{"formula": "cubic perovskite BaRuO₃", "xc": "hybrid DFT (HSE06)", "spin polarisation in the vicinity of the Fermi level [%]": -77.97}